Calculated properties

crystal  case  theory  remark  log10 of the net rate per site in s⁻¹, ignoring competing reactions (150 °C)  log10 of the net rate per site in s⁻¹, ignoring competing reactions (250 °C)  log10 of the net rate per site in s⁻¹, ignoring competing reactions (350 °C)  log10 of the net rate per site in s⁻¹, ignoring competing reactions (450 °C)
methylated a-SiO₂ slab modeling SiOCH, bearing 2.8 Si-CH₃ groups and 1.4 OH groups per nm²  reaction O-H* + APTES → O-Si(OEt)2(C3H8N)* + EtOH (APTES = (3-aminopropyl)triethoxysilane), at a gas pressure of 10 Pa, in a 1.45 nm² simulation cell  transition-state theory on rev-vdW-DF2//r2SCAN+rVV10  this method missed its lab check on sticking probabilities; one patch of a glass that a learned potential made; the slab may have a lower form  -4.5  -4.8  -4.9  -5.0